First-principles data

DFT-r2SCAN predicts that BaAl₂Ti₂O₈ (P3̄) has an E_hull of 60 meV/atom, a cohesive energy of 6.48 eV/atom and a mass density of 3.24 g/cm³.